Simulation summary

Task: estimate the DFT (LDA) result for Fe2MoNi2 (C2/m) (remark: doubtful: it includes the strain energy of another functional's geometry).
Answer: energy of mixing from Fe3Ni2 and Mo3Ni2 in the C2/m structure 41.22 meV/atom